Computed values

formula	space group	system	method	remark	highest long-lived on-site d-electron moment in the paramagnetic (PM) phase [Bohr magnetons]	maximum instantaneous local moment of a d shell [Bohr magnetons]
Al$_{6}$C$_{3}$N$_{2}$	No. 166	Al-site vanadium (next to 1 N), sublattice concentration 1/24	PBEsol+DMFT	-	2.247	2.576
RbFeMo2O8	P-3	(10-10) surface, 14.8 Å film	PBEsol+DMFT	not the ground state	4.637	4.675
Mg$_{2}$FeGa$_{3}$	No. 194	neutral Mg-on-Ga antisite defect (Mg$_{Ga}$), 36-atom host supercell	PBEsol+DMFT	-	0.960	1.941
NiAl7	Fm-3m	-	PBEsol+DMFT	-	0.047	0.978